L12 CoNi3 (space group Pm-3m) by SevenNet-l3i5 (machine-learned potential) -> G_VRH 103.2 GPa, modulus of elasticity (Hill average) 270.7 GPa, C11 321.6 GPa, C12 198.5 GPa, C44 145.8 GPa, Poisson's ratio (Hill) 0.312